Compound & System & Functional & Remark & log₁₀ of the forward reaction rate (s⁻¹) including zero-point energy at 125 °C & log₁₀ of the forward reaction rate (s⁻¹) including zero-point energy at 400 °C \\
\hline
a C dangling bond (backed by three Si) near the interface of SiO2 on the polar faces of 4H-SiC & 0.8 Å into the 4H-SiC from interface 2, the C face, (000-1), of 4H-SiC against SiO2, total charge 0, reaction: C-H → bare C + H in a nearby bond & HSE06 + transition-state theory with a kT/h prefactor & one path at one site in one model; this method missed its lab check & -31.4 & -13.1 \\